DFT results

formula  symmetry  functional  average DOS within approximately ±0.2 eV of the Fermi level [states/eV per atom]
PtPdSi₂  Pmn2₁  DFT-PBE  0.273